Computed values

Formula, System, Method, Remark, Result
unsupported 6-cation-layer ZrO2 (110) slab cleaved from the tetragonal P42/nmc phase, "indexed on a 3.6 × 3.6 × 5.2 Å cell, with 1 HF taken up on each face per 26 Å² cell", r2SCAN+rVV10, not checked against measurements; it may have no barrier to the lower form; only metastable, ⟨d_bond⟩ in cation layer 1 from the surface (both faces averaged) 2.124 Å; ⟨d_bond⟩ in cation layer 2 from the surface (both faces averaged) 2.175 Å; ⟨d_bond⟩ in cation layer 3 from the surface (both faces averaged) 2.153 Å
unsupported 5-cation-layer Hf0.5Zr0.5O2 (101) slab cleaved from the tetragonal P42/nmc phase, "indexed on a 3.6 × 3.6 × 5.2 Å cell, Hf and Zr in alternate planes, with 2 × (O replaced by 2 F) on each face per 45 Å² cell", r2SCAN+rVV10, not checked against measurements, ⟨d_bond⟩ in cation layer 1 from the higher-E_vac face 2.077 Å; ⟨d_bond⟩ in cation layer 2 from the higher-E_vac face 2.135 Å; ⟨d_bond⟩ in cation layer 3 from the higher-E_vac face 2.140 Å; ⟨d_bond⟩ in cation layer 4 from the higher-E_vac face 2.135 Å; ⟨d_bond⟩ in cation layer 5 from the higher-E_vac face 2.078 Å
Pca2_1 HfO2 (001) slab in vacuum (8 cation layers), "polar axis c, in-plane lattice relaxed, with areas as cut, bare, faces named by its polarization as cut", r2SCAN+rVV10, "not checked against measurements; the film left that phase as it relaxed, and what it became depends on the search", mean cation–anion bond length in cation layer 1 (numbered from the positively polarized face) 2.048 Å; mean cation–anion bond length in cation layer 2 (numbered from the positively polarized face) 2.108 Å; mean cation–anion bond length in cation layer 3 (numbered from the positively polarized face) 2.112 Å; mean cation–anion bond length in cation layer 4 (numbered from the positively polarized face) 2.115 Å; mean cation–anion bond length in cation layer 5 (numbered from the positively polarized face) 2.115 Å; mean cation–anion bond length in cation layer 6 (numbered from the positively polarized face) 2.112 Å